rev-vdW-DF2 gives the reaction SiHN(C(CH3)(NCH(CH3)2))(CH(CH3)2)* → iPr-amd* + SiH* on Ni-terminated δ-Ni2Si(100) (axes b < a < c) (iPr-amd: N,N'-diisopropylacetamidinate) a d(N–Si) at the transition state for the bond being cleaved of 2.71 Å, an imaginary frequency of the transition state (magnitude, rigid slab) of 124 cm^-1, a q_ads(TS), net Bader charge of 0.17 e and a zero-point energy contribution to the forward activation barrier of -0.04 eV. RPBE//rev-vdW-DF2 predicts that atomic H adsorbed on Al-terminated θ-CuAl2(001) precovered with 10.9 N per nm² (1.46 nm² of surface per periodic cell) (remark: the same calculation in rev-vdW-DF2 missed its lab check on clean surfaces; the surface itself rearranges; may include a further rebuilding of the surface) has a ΔE_f (vs. H₂(g)) of 0.33 eV and a shift in adsorption energy vs. the clean surface (positive if weaker) of 0.36 eV. HSE06 ΔSCF on r2SCAN+rVV10 geometries predicts that an F atom (bonded to C; one of 2 alike) of intact adsorbed CF2 on am-InGaZnO₄ with a surface OH concentration of 6.9 per nm² (surface concentration Γ = 0.86 nm⁻²) (remark: its lab check passed, but had no case like this; one small patch, and a learned potential made the glass; the surface is metastable, as it has a lower form; a bond of the surface opens) has a F 1s core ionization energy (relative to the vacuum level of the surface with no adsorbate, calibrated using one experimental peak) of 691.30 eV. harmonic transition-state theory on RPBE//rev-vdW-DF2 gives the reaction SiHI3* → SiHI2* + I* on Si-terminated NbSi2(10-12) (remark: an adsorbate has partly split; the barrier may be too low, as DFT didn't follow the whole path) a log10 of the forward rate constant in s⁻¹ at 200 °C of 11.3, a log10 of the forward rate constant in s⁻¹ at 300 °C of 11.5 and a log10 of the forward rate constant in s⁻¹ at 400 °C of 11.7. r2SCAN+rVV10 gives the reaction O-H* + MoCl5 → O-MoCl4* + HCl at a full inhibitor layer of acetylacetone (enol) (bound by Hacac + OH* → C5H7O2* + H2O; 3.6 per nm²), less one molecule per cell, on amorphous Al2O3 with 7.2 OH per nm² (1.11 nm² cell) (remark: not checked against measurements; one patch of a glass that a learned potential made; the slab has a lower form; the top may be a constrained point on the way into the layer) a transition-state energy relative to the separated reactants of -0.35 eV and a ΔE_TS, inhibited minus uninhibited surface, each at its best site of 0.96 eV. optB88-vdW//rev-vdW-DF2 gives Ir₂Si (Pnma) an enthalpy of formation of -0.39 eV atom⁻¹. transition-state theory on HSE06-D3(BJ)//r2SCAN+rVV10 gives the reaction O-H* + Ru(EtCp)2 → O-Ru(EtCp)* + EtCpH (Ru(EtCp)2 = bis(ethylcyclopentadienyl)ruthenium) at a full inhibitor layer of HCOOH (bound by HCOOH + OH* → CHO2* + H2O; 1.4 per nm²), less one molecule per cell, on methylated amorphous SiO2 (a model of SiOCH), with 2.8 Si-CH3 and 1.4 OH per nm² (1.45 nm² cell, gas at 10 Pa) (remark: not checked against measurements; one patch of a glass that a learned potential made; the slab may have a lower form; with estimated vibrations) a log₁₀ of the net reaction rate per surface site (s⁻¹) at 150 °C, side reactions ignored of -24.9, a log₁₀ of the net reaction rate per surface site (s⁻¹) at 250 °C, side reactions ignored of -19.6 and a log₁₀ of the net reaction rate per surface site (s⁻¹) at 350 °C, side reactions ignored of -16.4. HSE06 at r2SCAN's lattice predicts that F incorporated on the O sublattice in monoclinic ZrO₂ (P2₁/c) (charge +1, at a 3-fold site of O, C1 symmetry, atom: the defect's F, with 3 Zr and 2 O as neighbours) has a largest wavenumber from the one-atom partial Hessian (rest of the lattice frozen) of 443 cm^-1. PBE0-D3(BJ) on r2SCAN+rVV10 geometries gives one H2 molecule in amorphous-phase Ta₂O₅ (closest guest–host pair H···O at 1.86 Å, in one cell's bottleneck, bounded by a ring of 8 Ta plus 8 O and centred 1.5 Å from the nearest atom of the glass without the guest) (remark: not checked against measurements; a learned potential made the glass; bonds of the glass change; a lower path may be missing; the top is approximate, as no saddle converged) an E_a for permeation (highest transition state on the easiest route through the glass vs. the free gas) of 0.91 eV and a migration energy E_m (deepest site to the peak of the lowest-barrier path across the glass) of 1.02 eV. rev-vdW-DF2//r2SCAN+rVV10 predicts that the etch step *AsH + HF(g) → F (on 2 Ga) + *AsH-H (HF splitting its H-F bond) on GaAs(100)-(2×2), ending in As dimers with one H each (1.28 nm² cell) (remark: not checked against measurements) has a ΔE_ads before reaction (negative if bound) of -0.26 eV and a ΔE_rxn (separated reactants → product) of -0.27 eV. PBEsol on HSE06 geometries predicts that B incorporated on the Si sublattice adjacent to O incorporated on the N sublattice in β-Si₃N₄ (P6₃/m) (charge -1, spin 1/2, on the N site with 3 Si at a mean 1.74 Å, about C1 symmetry, nucleus: Si with 4 N at 1.70 to 1.76 Å, 3.1 Å from the atom with the most spin) (remark: this charge is never the stable one; the isotropic part lacks core polarization) has an A_iso(²⁹Si) of -139 MHz and a ²⁹Si dipolar hyperfine coupling T (A∥ = a_iso + 2T) of -5.06 MHz. ωB97M-V//ωB97X-D3(BJ) gives the gas-phase dissociation NiCl2(thf)⁺ (in loosely held pieces) → NiCl2 + THF⁺ (thf: tetrahydrofuran) (remark: not checked against measurements; DFT may falsely share the charge between the ion's pieces) a fragmentation energy at 0 K of 1.72 eV. HSE06 on r2SCAN geometries predicts that an O atom (bonded to 1 Ga and 3 Zn at 1.93 to 2.17 Å) in non-crystalline Ga-Zn oxide of metal composition Ga:Zn = 1:5 (undefected host, quenched structure no. 1) (remark: such values missed their lab check; a learned potential made the glass) has a C_Q (e²qQ/h) of ¹⁷O of 3.17 MHz. r2SCAN+rVV10 predicts that bis(ethylcyclopentadienyl)ruthenium adsorbed on a full inhibitor layer of aniline (bound by aniline + OH* → C6H6N* + H2O; 4.2 per nm²) on amorphous HfO₂ film surface with an areal OH density of 6.7/nm² (cell footprint 1.19 nm²) (remark: one patch of a glass that a learned potential made) has a shortest H(molecule)–H(inhibitor) distance of 1.99 Å, an elevation of the precursor's Ru above the highest non-hydrogen atom of the undisturbed layer of 1.2 Å and a net Bader charge of the adsorbed molecule of 0.00 e. RPBE ΔSCF on r2SCAN+rVV10 geometries predicts that a W atom (bonded to 6 C) of intact adsorbed W(CO)6 on adsorbate-free Ir(111) (surface concentration Γ = 0.98 nm⁻²) (remark: its lab check passed, but had no case like this; its calibration, in a metal, may not carry over; at best metastable, as a reacted form is lower; less sure for a transition metal in a compound) has a W 4f7/2 core-level binding energy (CLBE, Fermi-level reference, aligned to one measured peak) of 31.37 eV. HSE06-D3(BJ)//r2SCAN+rVV10 gives the reaction SiH3Me → SiH2Me* + H* (SiH3Me = methylsilane) on Ge(100)-2×1:H, with a single H on every dimer atom (cell footprint 1.28 nm²) (remark: not checked against measurements) a reaction energy with the products still adsorbed, referenced to the separated reactants of -0.33 eV. ωB97M-V/SMD//B3LYP-D4 gives the transition state in the aqueous cleavage of the Si-O bond of Si(CH3)3-OSiH3 (a cluster model of a low-k organosilicate) by H2F3⁻ (3 further explicit waters, etchant at 1 mol/L, direct path with no adduct; at this point: Si-F forms, Si-O breaks and 2 H transfers) a Wiberg bond index (WBI) for the Si-O bond to the departing group of 0.44, an intrinsic atomic orbital partial charge on the central silicon atom of 1.53 e, a net atomic charge of the leaving O from IAO population analysis of -0.93 e and a Wiberg bond order of the Si–F bond being formed of 0.25. LAK ΔSCF on r2SCAN geometries predicts that an In atom (with a share of the trapped electrons; neighbours O at 2.11, 2.11, 2.14 and 2.33 Å; nearest metal In at 3.01 Å; 2.08 Å from the defect) at an O vacancy (charge 0; the missing O was bonded to 4 In; nearest metals In at 1.9 Å, In at 2.1 Å, In at 2.3 Å, In at 2.3 Å and In at 3.4 Å) in In-Ga-Zn oxide (amorphous, 10:1:1 metal atomic ratio) (remark: not checked against measurements; a learned potential made the glass) has an In 3d core-level binding energy shift relative to the In average in the defect-free film of -0.15 eV. ωB97M-V//ωB97X-D3(BJ) predicts that gas-phase dissociative attachment (e + YCl₃(OH₂) → Cl + YCl₂(OH₂)⁻, anion made up of weakly associated fragments) (remark: not checked against measurements) has a minimum energy thermochemically required for the reaction at 0 K of 4.66 eV. HISS predicts that a Ga vacancy near the interface of Al2O3 on GaN(0001) (0.8 Å into the GaN from interface 1, the Ga face, (0001), of GaN against Al2O3, at a site bonded to 3 N + 1 O, Fermi level at the VBM of GaN, against α-Ga) (remark: one site in one model; a broken-symmetry spin state; a hybrid's energy for a metal is a doubtful reference; not checked against measurements) has a ΔE_f, charge state 0 of 7.32 eV. DFT (PBEsol) predicts that B33 ZrNi (Cmcm) (r2SCAN structure, axes a < c < b) (remark: the lattice has imaginary phonons at 295 K in one or more functionals) has a v_F (Fermi-surface average) of 4.03 ×10⁵ m/s. BEEF-vdW on rev-vdW-DF2 geometries gives an ordered monolayer of the thiol C8H18S (R-SH → RS* + ½ H2, R = octyl) on bare Ag(111) substrate (coverage 5.56 molecules nm⁻², 2 per surface cell) (remark: this kind of calculation missed its lab check; without the metal adatoms that real thiolates bind; such changes were mostly too negative) a work function shift relative to the uncoated surface of -0.69 eV. rev-vdW-DF2 predicts that CH₃ adsorbed on the Si-terminated CoSi₂(111) surface has a ΔE_ZPE upon adsorption of 0.17 eV, a net Bader charge of the adsorbate of -0.59 e, an adsorbate-induced work function change, one adsorbate per 1.12 nm² of -0.21 eV and a highest adsorbate normal-mode frequency (harmonic approximation) of 3021 cm^-1. rev-vdW-DF2 predicts that the reaction 4 Mo(s) + N2H4(g) → 2 Mo2N(s) + 2 H2(g) (remark: not checked against measurements) has a ΔE_elec of reaction of -2.49 eV, a free energy of reaction, ΔG_r, at 200 °C and a partial pressure of 1 bar for each gas of -3.43 eV, a free energy of reaction, ΔG_r, at 300 °C and a partial pressure of 1 bar for each gas of -3.52 eV and a free energy of reaction, ΔG_r, at 400 °C and a partial pressure of 1 bar for each gas of -3.62 eV. HSE06 on r2SCAN geometries gives an In atom (neighbours O at 2.06, 2.17, 2.18 and 2.31 Å; nearest metal Zn at 3.01 Å; 2.12 Å from the defect) with the most spin in its sphere at an O vacancy (charge +1; the missing O was bonded to 3 In and 1 Zn; nearest metals Zn at 2.0 Å, In at 2.1 Å, In at 2.5 Å, In at 3.0 Å and Zn at 3.6 Å) in In-Ga-Zn oxide (amorphous, 4:2:3 metal atomic ratio) (remark: a learned potential made the glass; it may ionize in a larger cell; this form is never the stable one in HSE06) a l = 0 component of the spin population in the atom's PAW augmentation sphere of 0.095 electrons, a l = 1 projected spin population in the atom's PAW augmentation sphere of 0.043 electrons and a n_d↑ − n_d↓ in the atom's PAW sphere of 0.009 electrons. r2SCAN+rVV10//rev-vdW-DF2 gives CH₃CHCH adsorbed on the (110) facet of tetragonal-phase MoSi₂ terminated by molybdenum and silicon (remark: the same calculation in rev-vdW-DF2 missed its lab check) an energy of formation from CH₄(g) and H₂(g) of 2.37 eV. r2SCAN+rVV10 predicts that the NiAl(110) surface carrying 17.3 adsorbed chlorine atoms per nm², with no adsorbates beforehand (simulation cell with a 0.92 nm² cross-section parallel to the surface) (remark: a rebuilt layer, which a real surface needn't reach) has a mean Bader charge of added Cl bonded to 1 Al of -0.80 e and a d(Cl-Al), mean for added Cl bonded to 1 Al of 2.079 Å. r2SCAN-D4//ωB97X-D3(BJ) predicts that the gas-phase ion-pair formation e⁻ + HfCpBr → HfBr⁺ + Cp⁻ + e⁻ (remark: not checked against measurements; a ground state's spin is unsure) has a minimum energy thermochemically required for the reaction at 0 K of 9.83 eV. r2SCAN+rVV10 predicts that HfCl₄ adsorbed on the clean Ru(101̄0) surface (1.09 intact molecules per nm²) (remark: this method missed its lab check) has an E_ads (negative for stable adsorption) of -4.49 eV. transition-state theory on optB88-vdW//r2SCAN+rVV10 gives the reaction SiMe3(NMe2) → SiMe3* + NMe2* (SiMe3(NMe2) = (dimethylamino)trimethylsilane) on bare Pt(111) (1.07 nm² cell, gas at 10 Pa) (remark: r2SCAN+rVV10 missed its lab check on sticking probabilities; its electronic state is in doubt; the product can fall back, so it assumes a further step that takes 1 s; with estimated vibrations) a log₁₀ of the net reaction rate per surface site (s⁻¹) at 150 °C, side reactions ignored of 0.2, a log₁₀ of the net reaction rate per surface site (s⁻¹) at 250 °C, side reactions ignored of -1.2, a log₁₀ of the net reaction rate per surface site (s⁻¹) at 350 °C, side reactions ignored of -3.6 and a log₁₀ of the net reaction rate per surface site (s⁻¹) at 450 °C, side reactions ignored of -5.2. PBE0-D3(BJ)/SMD//B3LYP-D4 gives the Si-H cleavage reaction between F⁻(aq) and the Si(GeH₃)₂F-H cluster model of SiGe (3 added explicit waters, c(etchant) = 1 mol/L, along the associative path) (remark: this method missed its lab check; no saddle was found, so a constrained structure stands in for it) a G(TS1) − G(separated reactants) for Si–F formation at 25 °C of 33.8 kJ/mol. rev-vdW-DF2 gives a Mo₃Si(110) slab (Pm3̄n) (outer planes as cut: Si2/Mo2/Mo2/Mo2 at depths of 0.0/0.9/1.7/2.6 Å) (remark: not checked against measurements) a vacuum work function of 4.76 eV.